wurtzite zinc monoxide, sulfur incorporated on the oxygen sublattice next to the oxygen vacancy, charge +1, spin 1/2, about Cs symmetry, nucleus: Zn with 2 O at 1.93 Å and 1 S at 2.24 Å, with the most spin
functional: PBEsol on HSE06 geometries
remark: this charge is never the stable one; the isotropic part lacks core polarization
isotropic hyperfine coupling constant of ⁶⁷Zn: 85.3 MHz
⁶⁷Zn dipolar hyperfine coupling T (A∥ = a_iso + 2T): 6.92 MHz

antipolar Pbca polymorph of Hf0.5Zr0.5O2 containing 6.25% aluminum in its cation sublattice and 3.12% hydrogen in its anion sublattice, stress-free, one quasi-random Hf15Zr15Al2O62H2 cell
functional: r²SCAN+rVV10
effective coordination number around H: 3.0
average bond length of H: 2.090 Å
effective coordination number around O: 3.4
average bond length of O: 2.121 Å

rutile (titanium(IV) oxide), chromium incorporated on the titanium sublattice, net spin 0 μB at charge +2 and 1 μB at charge +1
functional: DD-r²SCAN
remark: a lower electronic state was found; depends on the cell's size; such barriers missed their lab check, and real ones can be far lower
Marcus activation energy for electron capture by the defect in charge state +2: 0.75 eV

reaction Co(tmeda)Cl2* → CoCl2* + tmeda* on Si-terminated CoSi2(111) precovered with 2.7 N(CH3)2 per nm², 1.49 nm² cell, tmeda: tetramethylethylenediamine
functional: harmonic transition-state theory on RPBE//rev-vdW-DF2
remark: DFT didn't follow the whole path; may be too fast, as any rise to the separated fragments isn't counted; further bonds break past the saddle
log10(sr) at 300 °C, with sr the reactive sticking coefficient without blocking by the layer: -15.9

Sn solute atom at the [1-10]-axis Σ3 symmetric tilt CSL boundary on the (111) plane of bcc W, one solute atom per 0.70 nm²
functional: PBEsol
remark: only its sign in r2SCAN was checked against measurements
Rice-Wang ΔW_sep per solute, no solute migration to a better surface site after cleavage (< 0 embrittling): -1.86 eV

dissociation of adsorbed HI into adsorbed H and I on Mo(110) with 3.6 preadsorbed PF3 per nm², 1.12 nm² cell
functional: RPBE//rev-vdW-DF2
remark: the clean surface was searched harder than the layer; the saddle is mainly another motion than the bond's breaking; the clean surface's value is doubtful; the top lies below the separated reactants or products
transition-state energy relative to that on the clean surface, both referenced to the gas phase: -0.13 eV

surface-hydroxylated m-ZrO2(-111) (4.5 OH_br/nm²), C atom (bonded to H, 2 C and Pt, and to Zr of the surface) of intact adsorbed Pt(MeCp)Me3, coverage 0.75 per nm²
functional: HSE06 ΔSCF on r²SCAN+rVV10 geometries
remark: its lab check passed, but had no case like this
C 1s core-level binding energy (CLBE, from the surface's pre-adsorption vacuum level, aligned to one measured peak): 289.29 eV

outward O diffusion at Rh(111), the most weakly bound atom of an adsorbed layer of 14.2 O atoms/nm² (8 per cell), with the others left on the surface, from its most stable site up to 2.15 Å deep to that on the surface
functional: BEEF-vdW + harmonic transition-state theory on rescaled rev-vdW-DF2 geometries and vibrations
remark: not checked against measurements; the saddle leads to a state with a displaced host atom
decadic logarithm of the 200 °C rate coefficient in s⁻¹: 2.9
decadic logarithm of the 300 °C rate coefficient in s⁻¹: 4.7
decadic logarithm of the 400 °C rate coefficient in s⁻¹: 6.1

amorphous In-Zn-O with In:Zn = 1:5, Zn atom (bonded to 4 O; 3.38 Å from the defect) at interstitial H (charge -1; as H on metal; nearest metals Zn at 1.6 Å, In at 1.9 Å, Zn at 2.2 Å, Zn at 3.1 Å and In at 3.2 Å)
functional: r2SCAN
remark: such values missed their lab check; a learned potential made the glass; usually not the lowest form at this charge; includes a lasting rearrangement of the glass
C_Q(⁶⁷Zn): 26.3 MHz
electric-field-gradient (EFG) asymmetry η: 0.46

InAl3P4 (space group No. 215), calcium incorporated on the aluminum sublattice, an ordered alloy, in the growth that favours it most, with chemical potentials relative to the elements of -2.4 eV for Ca and -1.25 eV for Al
functional: r²SCAN with HSE06 band edges
remark: not converged with the cell's size; not checked against measurements
formation energy at the VBM for charge state -1: 3.04 eV
formation energy with the Fermi level at midgap: 1.84 eV

reaction Ir(C2H4)2(acac)* → Ir(C2H4)2* + acac* on Ir(111) precovered with 7.4 O per nm², 1.61 nm² cell, acac: acetylacetonate
functional: rev-vdW-DF2
r(Ir···O) of the scissile bond in the transition structure: 2.79 Å
imaginary frequency of the transition state (magnitude, rigid slab): 77 1/cm
transition-state net Bader charge of the adsorbate: 0.32 e
zero-point energy contribution to the forward activation barrier: -0.09 eV

the gas-phase dissociation Ti(NMe2)3(SMe)⁺ → Ti(NMe2)3⁺ + SMe
functional: ωB97M-V//ωB97X-D3(BJ)
remark: not checked against measurements
ΔE of dissociation at 0 K: 1.82 eV

a single Sn adatom at a close-packed step of Pt(100)
functional: transition-state theory on PBEsol with r²SCAN+rVV10's prefactor
remark: the same calculation in r2SCAN+rVV10 missed its lab check on barriers
hop frequency per pathway on the terrace at 25 °C: 0.018 s⁻¹
hop frequency per pathway on the terrace at 100 °C: 13 s⁻¹
hop frequency per pathway on the terrace at 250 °C: 22000 s⁻¹
hop frequency per pathway on the terrace at 400 °C: 1.4e+06 s⁻¹

amorphous phase of In-Ga-Zn-O with 5:1:6 cation stoichiometry, In atom (bonded to 5 O and 1 H; to 6 O without the defect; 1.93 Å from the defect) at an O vacancy holding one H (charge +1; as H on metal; the missing O was bonded to 2 In and 2 Zn; nearest metals Zn at 1.7 Å, In at 2.0 Å, In at 2.6 Å, Zn at 2.8 Å and Zn at 3.0 Å)
functional: HSE06 on r²SCAN geometries
remark: such values missed their lab check, which had only other elements; a learned potential made the glass
indium-115 quadrupolar coupling C_Q: -191 MHz

HfZrO4 (hafnium zirconate) (space group No. 7), gallium incorporated on the hafnium sublattice next to nitrogen incorporated on the oxygen sublattice, polar orthorhombic phase, Hf and Zr in alternate (001) planes, charge +1, spin 1/2, on the O site with 2 Hf and 1 Zr at a mean 2.11 Å, about C1 symmetry, nucleus: Hf with 7 O at 2.08 to 2.30 Å, 3.07 Å from the atom with the most spin
functional: r²SCAN on HSE06 geometries
Voronoi spin population of the atom: 0.008 electrons

SrF2 (strontium difluoride) (space group No. 225), cleavage fracture on (110) planes, fluorite-type structure
functional: r2SCAN
remark: this method missed its lab check; leaves out plastic flow and lattice trapping
lowest mode-I Griffith critical stress intensity KG among all crack-front directions: 0.342 MPa m^0.5
mode I critical stress intensity factor from the Griffith criterion, maximized over crack-front directions: 0.348 MPa m^0.5

amorphous Si2N2O terminated with 1.7 NH2, 3.4 OH and 3.4 NH per nm², C atom (bonded to 3 F and C; one of 2 alike) of intact adsorbed hexafluoroacetylacetone (enol), coverage 0.85 per nm²
functional: PBEsol ΔSCF on r²SCAN+rVV10 geometries
remark: not checked against measurements; one small patch, and a learned potential made the glass; the surface is metastable, as it has a lower form; at best metastable, as a reacted form is lower
core-level C 1s binding-energy shift relative to C bonded to 3 F and C in gaseous Hhfac, a mean over 2 such atoms: -1.63 eV

4H-SiC (space group P63mc), C on Si's site next to F on C's site, on the hexagonal site of Si and the quasi-cubic site of C, net spin 0 μB at charge +1 and 1 μB at charge 0
functional: HISS
remark: may be a broken-symmetry spin state; such values missed their lab check
vertical optical emission energy, conduction band to defect, charge +1 before capture: 0.48 eV
vertical defect-to-conduction-band transition energy, initial charge 0: 2.21 eV
Eem for hole capture at q = 0 (vertical, if radiative): 1.47 eV
vertical optical ionization energy, hole to the valence band, initial charge state +1: 3.20 eV

V2AlC (vanadium aluminium carbide) (space group No. 194), diffusion of interstitial platinum
functional: PBEsol on r²SCAN geometries
remark: not checked against measurements
barrier to migration parallel to the (001) plane: 0.31 eV
upper bound on the migration barrier for three-dimensional diffusion: 9.76 eV
formation energy of the highest transition state for Pt migration, referenced to bulk Pt: 2.09 eV

clean β-Ga2O3(010) slab, surface Ga atom (bonded to 3 O, and to F of the adsorbate; 0.2 Å below the adsorbate-free surface's top heavy atom; one of 2 alike) beside reacted MoF6 (split into F4Mo (on Ga and O) and 2 × F (on Ga)), coverage 0.73 per nm²
functional: r²SCAN on r²SCAN+rVV10 geometries
remark: the surface is metastable, as it has a lower form; other products may be lower
ground-state partial charge on Ga from Bader analysis: 1.92 e
Bader charge on core-ionised Ga, counting the hole's positive charge: 2.32 e
initial-state ΔBE(Ga 2p3/2) range across like atoms (max − min): 0.14 eV

monoclinic hafnium(IV) oxide (space group No. 14), silicon incorporated on the hafnium sublattice next to tantalum incorporated on the hafnium sublattice, in its lowest form at each charge
functional: DD-r²SCAN
remark: not checked against measurements
relaxation volume in charge state -1 with the Fermi level at the valence band maximum: 6.8 Å^3
relaxation volume for q = -1, EF at the CBM: 5.6 Å^3
strain derivative of the defect formation energy, dE_f/dε, for biaxial tension in the (001) plane, q = -1, EF at the VBM: 25 meV/%
formation energy change per unit tensile strain under [100] uniaxial stress, q = -1, EF at the valence band maximum: -128 meV/%

the aqueous cleavage of the Al-P bond of Al(OH)2(H2O)-PH2 (a cluster model of AlP) by H3PO4, 3 further explicit waters, etchant at 1 mol/L, a path on which the metal first binds the new group
functional: ωB97M-V/SMD//B3LYP-D4
remark: this method missed its lab check; includes the metal's uptake of water; the metal may hold too few waters
electronic energy of the pre-reaction complex with respect to the separated reactants: -82.2 kJ mol⁻¹
electronic energy of TS1 (Al–O bond formation and H transfer) relative to the separated reactants: -56.8 kJ mol⁻¹
ΔE_elec(separated reactants → IM1, bond unbroken, new metal-bound group other than H2O): -68.6 kJ mol⁻¹
ΔE_elec of transition state TS2 (3-fold H transfer) vs. separated reactants: -64.1 kJ mol⁻¹
electronic energy, with respect to the isolated reactants, of the second intermediate with the bond unbroken and a new group other than H2O bound to the metal centre: -124.5 kJ mol⁻¹
electronic energy of the third transition state (hydrogen transfer) with respect to the separated reactants: -73.3 kJ mol⁻¹

gas-phase dissociative ionization e⁻ + ZrH(iPr)3 → ZrH(iPr)2⁺ (rearranged) + iPr + 2 e⁻
functional: r²SCAN-D4//ωB97X-D3(BJ)
remark: not checked against measurements
reaction threshold energy from thermochemistry at 0 K: 7.70 eV

gas-phase protolysis Ir(acac)(cod) + HN(CH3)2 → Ir(N(CH3)2)(cod) + Hacac, Hacac: acetylacetone (enol), acac: acetylacetonate, cod: 1,5-cyclooctadiene
functional: collision-limit rate theory on ωB97M-V//ωB97X-D3(BJ)
remark: this method missed its lab check on rates; no saddle was found, and the real rate may be far lower
base-10 logarithm of an upper limit to the limiting high-pressure rate constant k∞ in cm³ molecule⁻¹ s⁻¹ at 100 °C: -31.6
base-10 logarithm of an upper limit to the limiting high-pressure rate constant k∞ in cm³ molecule⁻¹ s⁻¹ at 200 °C: -26.6
base-10 logarithm of an upper limit to the limiting high-pressure rate constant k∞ in cm³ molecule⁻¹ s⁻¹ at 300 °C: -23.3
base-10 logarithm of an upper limit to the limiting high-pressure rate constant k∞ in cm³ molecule⁻¹ s⁻¹ at 400 °C: -21.0